{"formula": "tetragonal Li2VF6", "sg": "P42/mnm", "xc": "HSE06 hybrid DFT", "computed least direct gap [eV]": 3.49, "density [g/cm³]": 3.12}
{"formula": "triclinic CuZn3InS5", "sg": "P1", "xc": "HSE06 hybrid DFT", "computed least direct gap [eV]": 2.18}